crystal  system  theory  remark  B 1s core ionization energy (relative to the vacuum level of the surface with no adsorbate, calibrated using one experimental peak) [eV]
bare Si(111), with adatoms and rest atoms (2×2)  B atom (in BCl2; bonded to 2 Cl, and to Si of the surface) of reacted BCl3 (split into BCl2 (on Si) and Cl (on Si)), coverage 0.65 per nm²  r2SCAN ΔSCF on r2SCAN+rVV10 geometries  its lab check passed, but had no case like this; the real surface's full reconstruction is left out; other products may be lower; less sure, as electrons probably drifted into a level that the hole pulls down  195.73